Formula & Space group & Functional & Result \\
\hline
SnC$_{9}$Si$_{6}$ & P3m1 & PET-MAD-S 1.6 (machine-learned potential) & shear modulus (VRH average) 44.28 GPa; VRH-averaged elastic modulus E 122.0 GPa; C11 304.4 GPa; C12 107.7 GPa; C13 95.81 GPa; C33 293.9 GPa \\
La$_{2}$ScNbO$_{7}$ & Ama2 & MACE-MPA-0 (machine-learned potential) & shear modulus (VRH average) 54.51 GPa; VRH-averaged elastic modulus E 140.8 GPa; Poisson's ratio (Voigt–Reuss–Hill average) 0.291; polycrystalline longitudinal elastic wave velocity v$_{l}$ 5.750 km/s; polycrystalline transverse sound velocity 3.121 km/s; Debye temperature Θ$_{D}$ from the average sound velocity 427.8 K \\
Al$_{4}$PAs$_{2}$Sb & Pmm2 & PET-OMat-S (machine-learned potential) & shear modulus (VRH average) 36.94 GPa; VRH-averaged elastic modulus E 93.11 GPa \\
NbTa$_{2}$Ge$_{2}$Si$_{4}$ & C2 & MACE-MPA-0 (machine-learned potential) & shear modulus (VRH average) 133.7 GPa; VRH-averaged elastic modulus E 333.7 GPa; Poisson's ratio (Voigt–Reuss–Hill average) 0.248; polycrystalline longitudinal elastic wave velocity v$_{l}$ 6.756 km/s; polycrystalline transverse sound velocity 3.912 km/s; Debye temperature Θ$_{D}$ from the average sound velocity 523.6 K \\